Simulation summary

Task: estimate the r2SCAN result for 99Ru Mössbauer spectroscopy of Ru2 Ta3 W1 (Imma).
Answer: site-averaged isomer shift δ_IS (rel. to Ru metal) -0.03 mm/s

Task: estimate the r2SCAN result for 99Ru Mössbauer spectroscopy of Cu1 Ru3 Zr4 (Pmmm).
Answer: site-averaged isomer shift δ_IS (rel. to Ru metal) 0.04 mm/s

Q: What does r2SCAN give for the 99Ru Mössbauer spectrum of Ru7IrO16 (Immm)?
A: The site-averaged isomer shift δ_IS (rel. to Ru metal) is -0.25 mm/s.

Task: estimate the r2SCAN result for 99Ru Mössbauer spectroscopy of B4 Mg1 Ru3 (Cmcm).
Answer: site-averaged isomer shift δ_IS (rel. to Ru metal) -0.17 mm/s

Task: estimate the r2SCAN result for 99Ru Mössbauer spectroscopy of B2 Fe1 Ru5 Y2 (P4/mbm).
Answer: site-averaged isomer shift δ_IS (rel. to Ru metal) -0.19 mm/s

Task: estimate the r2SCAN result for the 99Ru Mössbauer spectrum of Nd2Ru3Ge5 (Ibam).
Answer: site-averaged isomer shift δ_IS (rel. to Ru metal) -0.46 mm/s

Task: estimate the r2SCAN result for 99Ru Mössbauer spectroscopy of Ru6 Sc1 Zr5 (Cmmm).
Answer: site-averaged isomer shift δ_IS (rel. to Ru metal) -0.06 mm/s

Task: estimate the r2SCAN result for the 99Ru Mössbauer spectrum of LiY4Ru3 (P4/mmm).
Answer: site-averaged isomer shift δ_IS (rel. to Ru metal) -0.10 mm/s

Task: estimate the r2SCAN result for 99Ru Mössbauer spectroscopy of Hf4 Pd1 Ru3 (Pmmm).
Answer: site-averaged isomer shift δ_IS (rel. to Ru metal) -0.05 mm/s

Q: What does r2SCAN give for 99Ru Mössbauer spectroscopy of Nb1 Ru6 Ti5 (Immm)?
A: The site-averaged isomer shift δ_IS (rel. to Ru metal) is 0.03 mm/s.

Q: What does r2SCAN give for the 99Ru Mössbauer spectrum of YHf4Ru5 (P4/mmm)?
A: The site-averaged isomer shift δ_IS (rel. to Ru metal) is -0.11 mm/s.

Task: estimate the r2SCAN result for 99Ru Mössbauer spectroscopy of Ru12 Sc2 Si7 (P6̄).
Answer: site-averaged isomer shift δ_IS (rel. to Ru metal) -0.26 mm/s